## hydroxylated α-quartz SiO2(10-10) with 7.6 vicinal silanols nm⁻², etch step (*O)3Si(OH) + HF(g) + H2O(g) → (*O)2SiF(OH) + *OH + H2O(g) (HF breaking the Si-O back bond, with H2O as the proton's relay), A_cell = 1.31 nm²
r2SCAN+rVV10 results
remark: not checked against measurements; a better way to the gas may need less
desorption energy E_des of the volatile product: 0.54 eV

## hydroxylated α-Al2O3(0001), with 15.3 bridging OH per nm², reaction O-H* + TiCp(NMe2)3 → O-Ti(C5H5)(NMe2)2* + HNMe2 (first ligand exchange), 1.37 nm² cell
RPBE//r2SCAN+rVV10 results
remark: not checked against measurements; includes a rearrangement after desorption; other bonds change too
desorption energy of the gaseous byproduct: -1.34 eV

## Si(111), with one H on each top Si atom, etch step (*Si)2SiI2 → the surface without it + SiI2(g) (SiI2 leaving; once the site has reacted with 1 HI), 1.15 nm² cell
r2SCAN+rVV10 results
remark: this method missed its lab check on desorption; the product is barely a minimum
desorption energy E_des of the volatile product: 0.51 eV